## H3PO4-assisted hydrolysis of the Si–N bond in the silicon nitride cluster model Si(NH2)2F-N(SiH3)2 in aqueous solution, plus 3 explicit H2O, etchant conc. 1 M, proceeding associatively on a path other than the lowest found
ωB97M-V/C-PCM//B3LYP-D4 results
remark: this method missed its lab check; ωB97M-V's Si-N barriers are far below those from measured etch rates
overall free-energy barrier ΔG‡ (25 °C, largest climb from the reactants or any earlier minimum): 47.1 kJ mol⁻¹

## the reaction AlH3Cl* → AlH2Cl* + H* on Al/Co-terminated CoAl(110)
r2SCAN+rVV10//rev-vdW-DF2 results
remark: this method puts whole depositions too far uphill; the slab's lower magnetic state isn't used
ΔE_rxn (species adsorbed separately): -1.00 eV